* beta-Si3N4, Ge-Ge pair (Ge_Si–Ge_Si), total spin moment of 1 μB in the -1 charge state and 0 μB in the -2 charge state, with a metastable structure in the -1 charge state: HSE06 (remark: it has rearranged away from the named sites; one charge is never the lowest (negative U)) ΔQ in the one-dimensional configuration coordinate diagram (-1/-2) 4.27 amu^½ Å, largest atomic displacement between the -1 and -2 charge states 0.48 Å
* diamond (C), substitutional Li impurity (Li_C), M_tot = 3 μ_B at q = 0, M_tot = 2 μ_B at q = -1: HISS (remark: the spin is unsure) ΔQ in the one-dimensional configuration coordinate diagram (0/-1) 0.91 amu^½ Å, largest atomic displacement between the 0 and -1 charge states 0.19 Å
* m-HfO2, vacancy-Mg pair (V_O–Mg_Hf), 3-fold Hf-coordinated O site, mean distance 2.08 Å, total magnetic moment 0 μB for q = +2 and 1 μB for q = +1: HISS (remark: one charge is never the lowest (negative U)) ΔQ in the one-dimensional configuration coordinate diagram (+2/+1) 5.22 amu^½ Å, largest atomic displacement between the +2 and +1 charge states 0.77 Å
* InGaZnO4 [P2/m], vacancy-Al pair (V_Ga–Al_Ga), ordered cations, spin moment of 1 μB in the 0 charge state and 0 μB in the -1 charge state: HISS (remark: one charge is never the lowest (negative U)) ΔQ in the one-dimensional configuration coordinate diagram (0/-1) 3.64 amu^½ Å, largest atomic displacement between the 0 and -1 charge states 0.29 Å
* Hf-site Zn near the a-HfO2/a-InGa3Zn2O8 interface, 1.0 Å deep in the a-HfO2 layer measured from interface 1, bonded to 5 O: HSE06 (remark: one site in one model; involves a charge at which the stack's own anions bond to each other; not converged with the cell's size; this method missed its lab check; includes rebonding) ΔQ = (Σ mi ΔR_i²)^½ between charge states 0 and -2 14.8 amu^½ Å
* 4H-SiC [P63mc], Cl on C's site next to interstitial H, on the hexagonal site of C, net spin 1 μB at charge +1 and 0 μB at charge 0, in a metastable form at charge +1: r2SCAN (remark: depends on the cell's size) ΔQ in the one-dimensional configuration coordinate diagram (+1/0) 0.91 amu^½ Å, largest atomic displacement between the +1 and 0 charge states 0.12 Å
* ZrSiO4 [I4_1/amd], P at the Si position (P_Si), total spin moment of 1 μB in the 0 charge state and 0 μB in the -1 charge state, with a metastable structure in the 0 charge state: HISS (remark: one charge is never the lowest (negative U); it has rearranged away from the named sites) ΔQ in the one-dimensional configuration coordinate diagram (0/-1) 7.28 amu^½ Å, largest atomic displacement between the 0 and -1 charge states 0.99 Å
* P vacancy near the Al2O3/InP(001) (In-terminated) interface, 8.0 Å deep in InP, measured from interface 1 (upper cation-terminated (001) face of InP against Al2O3), 4 In neighbours: HSE06 (remark: one site in one model; this method missed its lab check; includes rebonding) ΔQ = (Σ mi ΔR_i²)^½ between charge states +1 and -1 16.2 amu^½ Å